{"formula": "La4Al3In", "sg": "C2/m", "xc": "r2SCAN", "formation energy per atom [eV per atom]": -0.5}
{"formula": "Hf4GaC3", "sg": "P6_3/mmc", "xc": "MACE-MPA-0 (machine-learned potential)", "formation energy per atom [eV per atom]": -0.9}
{"formula": "Cr2Ga2SeS5", "sg": "Cm", "case": "spins ferromagnetic", "xc": "r²SCAN+rVV10", "formation energy per atom [eV per atom]": -0.9}
{"formula": "ScAuIn", "sg": "P-62m", "xc": "r²SCAN+SOC", "remark": "doubtful: it includes the strain energy of another functional's geometry", "formation energy per atom [eV per atom]": -0.8}
{"formula": "Ca2Pt2Zn", "sg": "Immm", "xc": "MACE-MPA-0 (machine-learned potential)", "formation energy per atom [eV per atom]": -0.9}
{"formula": "Ca4Ni4Ga", "sg": "C2/m", "xc": "r²SCAN+rVV10", "formation energy per atom [eV per atom]": -0.2}
{"formula": "Ni2PbGa2", "sg": "P63/mmc", "xc": "MACE-MPA-0 (machine-learned potential)", "formation energy per atom [eV per atom]": -0.1}
{"formula": "GeSnSSe", "sg": "Pmm2", "xc": "rVV10", "formation energy per atom [eV per atom]": -0.4}
{"formula": "Ta2Ga2O2BrCl7", "sg": "P1", "xc": "LDA", "remark": "doubtful: it includes the strain energy of another functional's geometry", "formation energy per atom [eV per atom]": -1.9}
{"formula": "magnesium metagermanate", "sg": "R-3", "case": "R-3 order with 62% unlike pairs", "experiment": "MgGeO3 (phase not stated): formation enthalpy = -1208.3 kJ/mol (298 K)", "xc": "HSE06", "formation energy per atom [eV per atom]": -2.1}
{"formula": "AgCuNiO2", "sg": "Pnma", "xc": "PBE+U", "formation energy per atom [eV per atom]": -0.4}
{"formula": "NbAu3", "sg": "Pmmn", "xc": "vdW-DF2", "formation energy per atom [eV per atom]": 0.0}